Computed values

Compound, Symmetry, Case, Theory, Remark, Result
amorphous InGaZnO4, -, "H atom (of a hydroxyl; nearest O at 0.978 and 1.81 Å; its O has Zn at 2.00 Å (which has 4 O), Zn at 2.03 Å (4 O), Zn at 2.04 Å (4 O)) at interstitial H (charge +1; as a hydroxyl; nearest metals Zn at 2.3 Å, Zn at 2.6 Å, Zn at 2.6 Å, Zn at 2.7 Å and Ga at 2.8 Å)", HSE06 on r²SCAN geometries, "such values missed their lab check, which had only other elements; a learned potential made the glass", ²H QCC (C_Q) 0.253 MHz; EFG asymmetry parameter η 0.04
Sr2TiO4 in the Ruddlesden-Popper structure with potassium on strontium sites and tantalum on titanium sites (1 K and 1 Ta in 4 formula units), -, "lowest arrangement found, stress-free, space group Pmm2, the ideal Ruddlesden-Popper cell's axes a ≤ b, single domain at 0 K and fixed strain", DFT-LDA, the same calculation in r2SCAN+rVV10 missed its lab check, orientationally averaged static dielectric constant 65.5; static ε_r (E ∥ a) 90.0; static dielectric tensor component ε_bb 90.0; ε_c(0) 16.5
Si(001)-(2×1):H with non-rebonded SB steps, -, "reaction AsH3(g) + H* → AsH2* + H2(g) (exchange with a surface group; the two bonds swap partners) at a surface Si atom at a step's edge, 4.73 nm² cell", HSE06-D3(BJ)//r²SCAN+rVV10, not checked against measurements, "precursor-state adsorption energy before reaction (negative = bound) -0.33 eV; overall reaction energy, from separated reactants to separated products -0.44 eV; reaction energy from separated reactants to adsorbed products, before desorption -0.48 eV; product desorption energy 0.05 eV"
the gas-phase ligand exchange GeCl4 + Al(CH3)3 → GeCl3CH3 + Al(CH3)2Cl, -, -, CCSD(T)//ωB97X-D3(BJ), not checked against measurements, enthalpy change from reactants to products at 298 K -127.1 kJ/mol
clean (111) surface of iridium, -, "surface Ir atom (bonded to 9 Ir, and to O of the adsorbate; level with the adsorbate-free surface's top heavy atom; one of 2 alike) beside intact adsorbed Si(OEt)4, coverage 0.98 per nm²", r²SCAN ΔSCF on r²SCAN+rVV10 geometries, "its lab check passed, but had no case like this", "Ir 4f7/2 binding energy (referenced to the Fermi level, calibrated to one measured line) 60.48 eV; ΔE_B(Ir 4f7/2) relative to the substrate line -0.33 eV; initial-state term of ΔE_B(Ir 4f7/2) relative to the substrate line -0.31 eV; screening component of the substrate-referenced iridium 4f7/2 binding-energy shift -0.02 eV"
gaseous SiH3O, -, name: siloxy radical, ωB97M-V without VV10//ωB97X-D3(BJ), not checked against measurements, isotropic static electronic polarizability 4.91 Å^3
gas-phase reaction Al(CH2CHCH2)(N(CH3)2)2 → Al(N(CH3)2)2 + CH2CHCH2, -, -, a collision-limit estimate on ωB97M-V//PBE0-D3(BJ) with Lindemann falloff, not checked against measurements, "lg(k_upper / s⁻¹) at 300 °C, 100 Pa of N2 -8.0"
"thermal RhSi ALD (first pulse: Rh(C5H5)(CO)2, second pulse: SiH4, substrate: Si-terminated RhSi(011), prototype: MnP, axes: b < a < c)", -, "doses: 10 Pa for 2 s then 100 Pa for 10 s, with 5 s purges", a mean-field microkinetic model on rev-vdW-DF2 (worse than guessing on published processes), "this model missed its lab check; the model has no sink for the precursor's carbon, so any that stays limits growth; rests on which adsorbates are assumed to crowd each other; the precursor may go on decomposing, so the real window may end far lower; the film may be impure", low-temperature edge of the ALD window for temperatures scanned from 50 to 400 °C 375 °C
the gas-phase ion-pair formation e⁻ + MoF5(NCO) → MoF4(NCO)⁺ + F⁻ + e⁻, -, -, ωB97M-V//ωB97X-D3(BJ), not checked against measurements, thermochemical threshold at 0 K 9.54 eV
"Pca2₁ ZrO2 with 6.25% Y on cation sites, compensated by vacancies on 1.56% of O sites", -, "(001) film at +3% biaxial strain, one quasi-random Zr30Y2O63 cell, single domain, axis 1 the long one and 3 along the polarization as counted from fluorite", DFT-LDA, not checked against measurements, "effective thin-film piezoelectric coefficient d33,f (substrate-clamped, along the surface normal) -7.64 pm/V"
isolated Ti⁰–Mn⁰ atom pair, -, "lowest electronic state found, head-on collision, by centre-of-mass energy", scalar-relativistic r²SCAN, not checked against measurements; r2SCAN's free Ti atom has a configuration that isn't the lowest in CCSD(T), classical turning point at 1 eV 1.445 Å; classical turning point at 3 eV 1.363 Å; classical turning point at 10 eV 1.238 Å; classical turning point at 30 eV 1.082 Å; classical turning point at 100 eV 0.875 Å
BPSG oxide with atomic ratios B/Si = 3/14 and P/Si = 2/14 (simulation cell Si28B6P4O75), -, "reaction P-O + H2O → P-OH + H-O of one molecule with one P-O bond, at one 1.56 Å bond picked as typical, with the attacked P bonded to 4 O, and the leaving O to 1 P and 1 Si at an angle of 151° to the bond, before the molecule comes", r²SCAN+rVV10, the glass is a bond-switching model, Bader charge on the attacked P atom 3.76 e; leaving O Bader charge -1.60 e
bare tungsten(110), -, "reaction [C2H3O2]* + HfCp(NMe2)3 → NMe2* + [C2H3O2]Hf(C5H5)(NMe2)2* (HfCp(NMe2)3 = (cyclopentadienyl)tris(dimethylamido)hafnium) at a full inhibitor layer of acetic acid (bound by AcOH → C2H3O2* + ½ H2; 7.4 per nm²), less one molecule per cell,, 1.48 nm² cell, gas at 10 Pa", transition-state theory on r²SCAN+rVV10, "not checked against measurements; from a constrained structure, not a true saddle; with estimated vibrations", "log10(A / s⁻¹) for the reaction from the adsorbed state at 250 °C 8.2; log10 of the first-order rate constant for reaction of the adsorbed species, in s⁻¹, at 250 °C -51.4"
B2CaRh2, "Fddd, No. 70", "r2SCAN structure, axes a < b < c", HSE, -, "ballistic-limit conductance per cross-sectional area, current crossing the (001) plane 0.0950 ×10¹⁵ S/m²; ballistic-limit conductance per cross-sectional area, current crossing the (100) plane 0.164 ×10¹⁵ S/m²; ballistic-limit conductance per cross-sectional area, current crossing the (010) plane 0.176 ×10¹⁵ S/m²; ballistic-limit conductance per cross-sectional area, current crossing the (110) plane 0.170 ×10¹⁵ S/m²; ballistic-limit conductance per cross-sectional area, current crossing the (101) plane 0.161 ×10¹⁵ S/m²; ballistic-limit conductance per cross-sectional area, current crossing the (011) plane 0.155 ×10¹⁵ S/m²"
gaseous SiH2Br, -, name: bromosilyl radical, PBE0-D3(BJ)//ωB97X-D3(BJ), not checked against measurements, IE_v 8.76 eV; EA_vert 1.17 eV; electron affinity (adiabatic) 1.90 eV; vertical photodetachment energy of the anion 2.51 eV
germanium dangling bond back-bonded to three germanium atoms near the interface of GeO2 with Ge(001), -, "0.9 Å into the Ge from interface 1, total charge 0, reaction: Ge• + HF → Ge-F + H", RPBE, one path at one site in one model; may include a change elsewhere in the stack; the end is hardly a minimum; not checked against measurements, energy of reaction (final minus initial state) 1.99 eV
gas-phase reaction Al(Me-amd)3 → Al(Me-amd)2 + Me-amd, -, "Me-amd: N,N'-dimethylacetamidinato", PBE0-D3(BJ), -, "r_min(Al–N), leaving ligand, reactant 1.988 Å; longest Al-N bond length to the leaving ligand in the reactant 1.991 Å; total Wiberg-Mayer bond order to the leaving ligand 0.86; Bader fragment charge of the leaving ligand before dissociation -0.84 e; vertical electronic dissociation energy (unrelaxed fragments) 495 kJ/mol"
α-cristobalite SiO2(101) with 4.9 Q3 silanols (single Si-OH) per nm², -, "reaction O-Hf(NEtMe)3* + O → O-HfO(NEtMe)2* + NEtMe (ligand's substitution by a radical; following O-H* + Hf(NEtMe)4 → O-Hf(NEtMe)3* + HNEtMe; the grafted Hf is bonded to one O and one OH of the surface), 1.63 nm² cell", r²SCAN+rVV10, not checked against measurements, "overall reaction energy, from separated reactants to separated products -2.52 eV; ΔE_rxn from the separated reactants to the separated products, at the most favourable site found -2.58 eV"
bare molybdenum(110), -, "reaction MoO2(acac)2 → MoO(acac)2* + O* (MoO2(acac)2 = bis(acetylacetonato)dioxomolybdenum), 1.54 nm² cell, gas at 10 Pa", transition-state theory on r²SCAN+rVV10, this method missed its lab check on sticking probabilities; a higher saddle may lie on the way; a lower path may exist; a structure isn't fully relaxed; an unconfirmed saddle; other bonds change too; the adsorbed molecule has a nearly broken bond; with estimated vibrations, "log10(r_net / s⁻¹) per site at 150 °C, competing reactions neglected 4.2; log10(r_net / s⁻¹) per site at 250 °C, competing reactions neglected 4.1; log10(r_net / s⁻¹) per site at 350 °C, competing reactions neglected 4.1; log10(r_net / s⁻¹) per site at 450 °C, competing reactions neglected 4.0"
gas-phase reaction AlCl3 → AlCl2 + Cl, -, -, ωB97M-V//PBE0-D3(BJ), not checked against measurements, "BDE_298 487.8 kJ/mol; reaction Gibbs energy, Δ_rG, at T = 298 K and p = 1 bar 446 kJ/mol; reaction Gibbs energy, Δ_rG, at T = 500 K and p = 1 bar 417 kJ/mol; reaction Gibbs energy, Δ_rG, at T = 700 K and p = 1 bar 388 kJ/mol"
isolated H⁰–As⁰ atom pair, -, "lowest electronic state found, relative to the separate atoms", scalar-relativistic ωB97M-V, not checked against measurements, pair interaction energy at an interatomic distance of 0.6 Å 45.80 eV; pair interaction energy at an interatomic distance of 0.7 Å 26.87 eV; pair interaction energy at an interatomic distance of 0.8 Å 15.08 eV; pair interaction energy at an interatomic distance of 0.9 Å 7.702 eV; pair interaction energy at an interatomic distance of 1 Å 3.109 eV; pair interaction energy at an interatomic distance of 1.1 Å 0.296 eV
dissociative electron attachment to gas-phase HOCl yielding OH⁻ + Cl, -, -, r²SCAN-D4//ωB97X-D3(BJ), not checked against measurements, thermochemical threshold at 0 K 0.67 eV
CuAu-type As2GaIn, -, "gallium vacancy, net spin 0 μB at charge -1 and 1 μB at charge -2", HSE, the spin is unsure; may be a broken-symmetry spin state; such energies were too low in their lab check, "E_opt (vertical), electron photoionization to the conduction band from charge -2 0.40 eV; vertical emission energy for radiative hole capture at charge state -2 0.23 eV; vertical excitation energy from the VBM to the defect level, initial charge state -1 0.59 eV"
gaseous MoF3(NH2)⁻, -, "quartet, anion of: amidotrifluoromolybdenum", ωB97M-V//ωB97X-D3(BJ), "the doublet is spin-contaminated, so the true gap may differ much", electronic spin-state splitting E_doublet − E_quartet 0.19 eV
Mo(NH2)3⁺ → NH2⁺ + Mo(NH2)2 (gas phase), -, -, ωB97M-V//ωB97X-D3(BJ), not checked against measurements, 0 K dissociation energy 7.97 eV
"MnP-type NiSi(010) / NaCl-type TaN(111) (7 atomic planes, N-terminated) / MnP-type NiSi(010) junction", -, "listed from the bottom up, matched at 3:10:3 surface cells, strained by up to 2.3%, each crystal's close-packed rows turned from the last one's by 7° then 7°", PBEsol + Landauer transport, the same calculation in r2SCAN missed its lab check on sharp joins of pure metals; an idealized interface; a layer is distorted or partly rebuilt, resistance-area product 6.74 fΩ m²; mean electron reflectivity 79.2 %; Landauer G/A 0.1175 ×10¹⁵ S/m²
isolated Cd⁰–Ir⁰ atom pair, -, "lowest electronic state found, relative to the separate atoms", scalar-relativistic Hartree-Fock, "not checked against measurements; lacks spin-orbit coupling, which matters here", pair interaction energy at an interatomic distance of 1.1 Å 184.9 eV; pair interaction energy at an interatomic distance of 1.2 Å 121.3 eV; pair interaction energy at an interatomic distance of 1.3 Å 80.68 eV; pair interaction energy at an interatomic distance of 1.4 Å 54.05 eV; pair interaction energy at an interatomic distance of 1.5 Å 36.54 eV; pair interaction energy at an interatomic distance of 1.6 Å 25.04 eV
isolated P⁰–K⁰ atom pair, -, "lowest electronic state found, relative to the separate atoms", scalar-relativistic ωB97M-V, not checked against measurements, pair interaction energy at an interatomic distance of 0.15 Å 10124.4 eV; pair interaction energy at an interatomic distance of 0.2 Å 5813.7 eV; pair interaction energy at an interatomic distance of 0.25 Å 3675.3 eV; pair interaction energy at an interatomic distance of 0.3 Å 2525.1 eV; pair interaction energy at an interatomic distance of 0.35 Å 1796.8 eV; pair interaction energy at an interatomic distance of 0.4 Å 1272.3 eV
periodic bulk crystal of HfF4, C2/c, etch reaction HfF4(s) + 3 H2(g) → HfH3F(g) + 3 HF(g), ωB97M-V//r²SCAN+rVV10, only r2SCAN+rVV10 has a lab check's verdict, overall reaction energy per atom removed 9.31 eV
Ta2Br10 as a crystalline solid, -, "molecular crystal, space group C2/m, 3 formula units per primitive cell", rev-vdW-DF2, -, mass density 5.178 g/cm3; unique-axis lattice constant 18.727 Å; lowest zone-centre optical phonon wavenumber 20 1/cm
non-crystalline In–Ga–Zn oxide with [In]:[Ga]:[Zn] = 1:2:1, -, "Ga atom (bonded to 5 O; to 4 O without the defect; 2.59 Å from the defect) at interstitial H (charge -1; as a hydroxyl; nearest metals Ga at 2.3 Å, In at 2.4 Å, Ga at 2.6 Å, Zn at 2.6 Å and In at 2.6 Å)", r²SCAN, "not checked against measurements; a learned potential made the glass; metals trap two of the electrons, and in HSE06 such forms are almost never as stable as charge +1; includes a lasting rearrangement of the glass; without the cell's charged background, about 0.2 eV higher per unit of positive charge; with the core hole its sign may differ", "Ga 1s binding energy shift in the initial-state approximation, relative to the Ga mean in the pristine film 0.12 eV; change in the atom's initial-state Ga 1s binding energy on introducing the defect 0.12 eV"
dissociative electron attachment to gas-phase RuH2F2 yielding H⁻ and RuHF2, -, -, PBE0-D3(BJ)//ωB97X-D3(BJ), not checked against measurements, thermochemical threshold at 0 K 1.73 eV